Computed values

Task: estimate the r2SCAN+rVV10 result for the reaction (O)2ZrCl2* + H2O → (O)2ZrCl(OH)* + HCl (co-reactant's ligand exchange; following O-H* + ZrCl4 → O-ZrCl3* + HCl and then O-H* + O-ZrCl3* → (O)2ZrCl2* + HCl; the grafted Zr is bonded to two O and one OH of the surface) on OH-terminated amorphous SiO2 (4.1 OH nm⁻²) (1.45 nm² surface cell) (remark: one patch of a glass that a learned potential made; charges from the smooth valence density).
Answer: effective Bader charge at the TS geometry of the Zr atom taking part in the reaction 2.60 e and effective Bader charge at the TS geometry of the Cl atom taking part in the reaction -0.55 e